Calculated properties

* trigonal Cd2Os(CN)6 (cadmium hexacyanoosmate(II)) (space group P-31m), electrons: HSE06 with spin–orbit coupling maximum power factor divided by relaxation time at 300 K with a Seebeck coefficient magnitude of at least 100 μV/K 3.3 ×10¹⁰ W/(m K² s)
* srebrodolskite (dicalcium ferrite), at 600 kelvin: r2SCAN+U lattice thermal conductivity (κ_l) along [100] 2.1 W/mK, lattice thermal conductivity along the b axis 2.4 W/mK, lattice part of the thermal conductivity along c 2.3 W/mK
* CaTcO3 (space group Pnma): r2SCAN meta-GGA computed minimum direct band gap 1.38 eV
* MnGe(BO3)2 (space group R-3), at 600 K: r2SCAN+U lattice thermal conductivity (κ_l) along [100] 7.1 W/mK, lattice thermal conductivity along the b axis 7.1 W/mK, lattice part of the thermal conductivity along c 4.5 W/mK